Simulation summary

When RbF (100) deposited on Sc2O3 (110) is calculated with r²SCAN+rVV10, the ideal work of separation (W_sep) is 0.819 J m⁻², the shortest interatomic distance across the interface is 2.08 angstrom and the interface dipole potential is -2.28 eV.